DFT results

1. MoSSe (P-6m2), strained +6.75% in shear between [11-20] and [1-100]: PBE+D3(BJ) wavenumber of the lowest-lying optical phonon at the Brillouin zone centre (negative if imaginary) 31.09 cm-1
2. CaCdZnS3 (P3m1), -2% biaxial strain in the (0001) plane: DFT (PBE) wavenumber of the lowest-lying optical phonon at the Brillouin zone centre (negative if imaginary) 25.85 cm-1, direction-averaged optical dielectric constant 5.239, directionally averaged long-wavelength refractive index 2.289
3. InAlN2 (P3m1), +1.5% [0001] uniaxial strain: DFT (PBEsol) wavenumber of the lowest-lying optical phonon at the Brillouin zone centre (negative if imaginary) 141.8 cm-1
4. Ti2MoCo (P4/mmm): DFT (PBEsol) wavenumber of the lowest-lying optical phonon at the Brillouin zone centre (negative if imaginary) 138.8 cm-1